DFT results

Q: What does r²SCAN give for TaMoIr2 [I4/mmm, tetragonal]?
A: The 450 nm reflectance is 58 %, the 550 nm reflectance is 58 %, the 633 nm reflectance is 55 % and the 650 nm reflectance is 54 %.

Task: estimate the r²SCAN result for LaAl [Pbcm].
Answer: 450 nm reflectance 62 %, 550 nm reflectance 62 %, 633 nm reflectance 61 % and 650 nm reflectance 61 %

Task: estimate the r2SCAN+rVV10 result for TlAg5Te4 [Immm, orthorhombic].
Answer: 450 nm reflectance 31 %, 550 nm reflectance 27 %, 633 nm reflectance 30 % and 650 nm reflectance 30 %

Task: estimate the r²SCAN result for CaAu4Al2 [I4/mmm].
Answer: 450 nm reflectance 59 %, 550 nm reflectance 66 %, 633 nm reflectance 68 % and 650 nm reflectance 69 %

Task: estimate the r²SCAN result for BaMgZn [C2/m, monoclinic].
Answer: 450 nm reflectance 60 %, 550 nm reflectance 49 %, 633 nm reflectance 52 % and 650 nm reflectance 53 %

Q: What does r²SCAN give for Y4RhGa12 [Im-3m]?
A: The 450 nm reflectance is 60 %, the 550 nm reflectance is 56 %, the 633 nm reflectance is 60 % and the 650 nm reflectance is 61 %.

Task: estimate the r²SCAN result for HfNbN [P4/nmm, tetragonal].
Answer: 450 nm reflectance 32 %, 550 nm reflectance 49 %, 633 nm reflectance 63 % and 650 nm reflectance 64 %

Q: What does r²SCAN give for LaPd6Cu6 [Immm, orthorhombic]?
A: The 450 nm reflectance is 52 %, the 550 nm reflectance is 54 %, the 633 nm reflectance is 58 % and the 650 nm reflectance is 59 %.

Task: estimate the r²SCAN result for ScPt6Al [P4/mmm, tetragonal].
Answer: 450 nm reflectance 64 %, 550 nm reflectance 55 %, 633 nm reflectance 56 % and 650 nm reflectance 55 %

Q: What does r²SCAN give for MnRhS4 [P21/c, monoclinic]?
A: The 450 nm reflectance is 42 %, the 550 nm reflectance is 47 %, the 633 nm reflectance is 50 % and the 650 nm reflectance is 50 %.

Task: estimate the r²SCAN result for SmCoIn5 [P4/mmm, tetragonal].
Answer: 450 nm reflectance 63 %, 550 nm reflectance 64 %, 633 nm reflectance 59 % and 650 nm reflectance 58 %

Task: estimate the r²SCAN result for HfAu8 [I4/mmm].
Answer: 450 nm reflectance 42 %, 550 nm reflectance 46 %, 633 nm reflectance 64 % and 650 nm reflectance 64 %

Task: estimate the r²SCAN result for BaCa2Rh [Cmcm].
Answer: 450 nm reflectance 51 %, 550 nm reflectance 52 %, 633 nm reflectance 53 % and 650 nm reflectance 53 %

Q: What does r²SCAN give for LaIr2Si2N [I4/mmm, tetragonal]?
A: The 450 nm reflectance is 34 %, the 550 nm reflectance is 34 %, the 633 nm reflectance is 34 % and the 650 nm reflectance is 34 %.

Q: What does r²SCAN give for CaZn2 [Fd-3m, cubic]?
A: The 450 nm reflectance is 77 %, the 550 nm reflectance is 68 %, the 633 nm reflectance is 83 % and the 650 nm reflectance is 83 %.

Task: estimate the r²SCAN result for Hf12Al3Sn [P4/mmm, tetragonal].
Answer: 450 nm reflectance 54 %, 550 nm reflectance 59 %, 633 nm reflectance 57 % and 650 nm reflectance 57 %

Q: What does r²SCAN give for LiBa2AlGe2 [Ibam]?
A: The 450 nm reflectance is 49 %, the 550 nm reflectance is 46 %, the 633 nm reflectance is 46 % and the 650 nm reflectance is 46 %.

Q: What does r2SCAN+rVV10 give for Y3MgIn3Te8 [R-3m]?
A: The 450 nm reflectance is 38 %, the 550 nm reflectance is 34 %, the 633 nm reflectance is 32 % and the 650 nm reflectance is 31 %.

Task: estimate the r²SCAN result for YMg3Ag [P21/m].
Answer: 450 nm reflectance 65 %, 550 nm reflectance 66 %, 633 nm reflectance 66 % and 650 nm reflectance 66 %

Q: What does r²SCAN give for Rh6Sn4B [P63/mmc, hexagonal]?
A: The 450 nm reflectance is 51 %, the 550 nm reflectance is 60 %, the 633 nm reflectance is 61 % and the 650 nm reflectance is 61 %.

Q: What does r²SCAN give for ZrRhZn2 [Pmmn]?
A: The 450 nm reflectance is 51 %, the 550 nm reflectance is 54 %, the 633 nm reflectance is 55 % and the 650 nm reflectance is 56 %.

Task: estimate the r²SCAN result for YAu2Cd [Fm-3m, cubic].
Answer: 450 nm reflectance 42 %, 550 nm reflectance 70 %, 633 nm reflectance 80 % and 650 nm reflectance 81 %

Q: What does r²SCAN give for Zr3NiIrCuAl3 [P-6, hexagonal]?
A: The 450 nm reflectance is 49 %, the 550 nm reflectance is 59 %, the 633 nm reflectance is 59 % and the 650 nm reflectance is 61 %.

Q: What does r²SCAN give for HfNb4Ir5 [P4/mmm, tetragonal]?
A: The 450 nm reflectance is 59 %, the 550 nm reflectance is 56 %, the 633 nm reflectance is 50 % and the 650 nm reflectance is 49 %.

Q: What does r²SCAN give for ZrTiCo4 [F-43m]?
A: The 450 nm reflectance is 58 %, the 550 nm reflectance is 56 %, the 633 nm reflectance is 60 % and the 650 nm reflectance is 61 %.

Task: estimate the r2SCAN+rVV10 result for KGaSb [Pmmn, orthorhombic].
Answer: 450 nm reflectance 44 %, 550 nm reflectance 43 %, 633 nm reflectance 43 % and 650 nm reflectance 42 %

Q: What does r²SCAN give for AgAu2Zn [Immm]?
A: The 450 nm reflectance is 58 %, the 550 nm reflectance is 72 %, the 633 nm reflectance is 82 % and the 650 nm reflectance is 83 %.

Q: What does r²SCAN give for LuNiSn [Pnma, orthorhombic]?
A: The 450 nm reflectance is 43 %, the 550 nm reflectance is 45 %, the 633 nm reflectance is 51 % and the 650 nm reflectance is 52 %.

Task: estimate the r²SCAN result for Y2Au6Si3 [P-62m].
Answer: 450 nm reflectance 38 %, 550 nm reflectance 45 %, 633 nm reflectance 60 % and 650 nm reflectance 63 %

Task: estimate the r2SCAN+rVV10 result for BaSrPtZn [R3m, rhombohedral].
Answer: 450 nm reflectance 52 %, 550 nm reflectance 48 %, 633 nm reflectance 59 % and 650 nm reflectance 58 %

Q: What does r²SCAN give for LaCuSi [P-6m2, hexagonal]?
A: The 450 nm reflectance is 43 %, the 550 nm reflectance is 42 %, the 633 nm reflectance is 44 % and the 650 nm reflectance is 44 %.

Task: estimate the r²SCAN result for Ag2Ru2O7 [Fd-3m, cubic].
Answer: 450 nm reflectance 32 %, 550 nm reflectance 47 %, 633 nm reflectance 47 % and 650 nm reflectance 47 %